Simulation summary

When Cs₂RbKCd₄Sb₄ (C2/m) (pressurized to 2 GPa) is calculated with HSE, the computed min. direct gap is 0.941 eV.